{"compound": "AuCuAl2Se4", "space_group": "I-4", "method": "r2SCAN meta-GGA", "calculated band gap [eV]": 1.0}
{"compound": "K2ScRuO6", "space_group": "Fm-3m", "system": "at the lattice parameters of K2LaRuO6", "method": "r2SCAN meta-GGA", "mean nearest-neighbor separation [Å]": 2.196, "average distance from the Sc site to its 6 nearest neighbors [Å]": 2.294}